[PET-OMat-S (machine-learned potential)] SnHg₂STe₂ (space group P-3m1, #164): bulk elastic modulus = 46 GPa
[MACE-MPA-0 (machine-learned potential)] YS₂ (space group C2/m, #12), same cell size and shape as LuS₂: bulk elastic modulus = 87 GPa
[r2SCAN] BeCd₃Se₂Te₂ (space group Pmm2, #25): bulk elastic modulus = 50 GPa
[MACE-MPA-0 (machine-learned potential)] CsLiIrCl₆ (space group P312, #149): bulk elastic modulus = 14 GPa
[PBEsol] LiZrRhSn (space group F-43m): bulk elastic modulus = 137 GPa
[PBEsol] Sn₄CGe₃ (space group P3m1, #156): bulk elastic modulus = 59 GPa
[HSE06] LiHfRhGe (space group F-43m, #216): bulk elastic modulus = 157 GPa
[PET-MAD-S 1.6 (machine-learned potential)] LiNaBi₂S₄ (space group P2/m, #10), same cell size and shape as LiNaBi₂Se₄: bulk elastic modulus = 26 GPa